Within PBE+D4, a neutral La interstitial in La4Sb3 in I-43d (28-atom cell, La-rich) (remark: doubtful: it includes the strain energy of another functional's geometry) is found to have a formation energy E_f of 2.54 eV. PdPtCl₄ in Pc was studied in PBE+D3(BJ), where its average volume per atom equals 22.8 A^3/atom. Within DFT-r2SCAN, InGa₃Sb₄ in P-43m is found to have an average volume per atom of 30.4 A^3/atom. S incorporated on the I sublattice in scheelite-type KO₄I (1/4 substitution) was studied in DFT-PBE, where its total magnetization of the cell equals 1 μ_B and its largest atomic spin magnetic moment equals 0.154 μ_B. Within DFT-PBE, GaLuO₃ in R3c (remark: doubtful: it includes the strain energy of another functional's geometry) is found to have an enthalpy of formation of -2.70 eV/atom. Within DFT-PBEsol, a neutral missing W atom in tetragonal tungsten disilicide in I4/mmm (27-atom host supercell, Si-rich regime) is found to have a formation energy E_f of 2.06 eV. A sheet of WMoO6 in Pm (1 layer) was studied in vdW-DF-C09 (remark: doubtful), where its electron affinity (EA) equals 7.56 eV. Experimentally, Ni2GeO4 (Fd-3m) has an ordered moment of 2.2 μB (spinel, for Ni, neutron diffraction). spinel nickel germanate was studied in r2SCAN+rVV10, where its largest atomic spin magnetic moment equals 1.653 μ_B. Within DFT-PBE, a neutral missing Zr atom (site 3 of 4) in HfZr₇N₈ in C2/m (32-atom supercell) is found to have a near-Fermi-level density of states (DOS, window half-width ≈ 0.4 eV) of 0.281 states/eV per atom. A (11-20)-oriented surface of BiSb (bismuth antimonide) in R3m (t_film = 11.0 Å) was studied in DFT-HSE06 (remark: doubtful: the step to a band edge, which was taken from another method's bands, may not hold here), where its calculated bandgap energy equals 0.20 eV. In experiments on OsS2 (Pa-3), the formation enthalpy is -146.02 kJ/mol (298 K). pyrite-type osmium disulfide was studied in PET-OMat-S (machine-learned potential), where its enthalpy of formation equals -0.37 eV/atom. Within DFT-PBE, CuAu-ordered GaAlAs₂ is found to have a unit-cell edge length a of 4.058 Å, a cell length c of 5.733 Å, a mass density of 4.336 g/cc, a mean nearest-neighbor separation of 2.482 Å and an average distance from As to its 4 nearest neighbors of 2.484 Å. Within DFT (LDA), a 2D slab of BiSbTe₃ in R3m (3-layer) is found to have an electron affinity (EA) of 4.66 eV. Hf₂GeSiO₈ in Imm2 was studied in MACE-MPA-0 (machine-learned potential), where its average volume per atom equals 10.7 A^3/atom. Within revPBE+D3(BJ), Cd₄Te₃Se in P-43m is found to have a Debye characteristic temperature from elastic data of 148.0 K. WTeMoO₉ in P3m1 was studied in PET-OMat-S (machine-learned potential) (remark: doubtful: the cell and its end members may not have kept one structure), where its ΔH_mix relative to W₂MoO₉ (P-3m1) and Te₂MoO₉ (P-3m1) equals -14.53 meV atom⁻¹. A (001)-oriented surface of PdTe₂ (palladium ditelluride) in Pa-3 (t_film = 13.5 Å) was studied in DFT-PBEsol (remark: doubtful: the k-mesh, or the interpolation on it, may be too coarse), where its WF equals 4.64 eV. Within DFT-PBE, BeAlGaO₄ in P2₁/m is found to have a mass density of 3.626 g/cc, a mean nearest-neighbor separation of 1.728 Å, a unit-cell edge length a of 7.681 Å, a unit-cell edge length b of 2.993 Å, a cell length c of 7.727 Å and a conventional-cell β of 119.0 degrees. A (111) slab of IrSi₂ (~10 Å thick) was studied in DFT (LDA), where its WF equals 5.23 eV. Within mBJ, a neutral N vacancy (site 2 of 2) in beta-Si3N4 in P63/m (28-atom cell) (remark: doubtful) is found to have a total magnetization of the cell of 0.500 μ_B and a largest atomic spin magnetic moment of 0.088 μ_B. Within PET-MAD-S 1.6 (machine-learned potential), Li₂GeS₃ (lithium metathiogermanate) in Cc is found to have an average volume per atom of 20.3 A^3/atom. Within DFT-PBEsol, a (11-20)-oriented surface of Mg₄GaBi in R-3m (t_film = 7.0 Å) is found to have an E_surf of 0.69 J m⁻². A 2D slab of ScSbSe₂Te in R3m (1-layer-thick film) was studied in DFT-HSE06, where its calculated bandgap energy equals 1.67 eV. W2MoSi6 in C2/m was studied in SevenNet-l3i5 (machine-learned potential), where its average volume per atom equals 13.7 A^3/atom.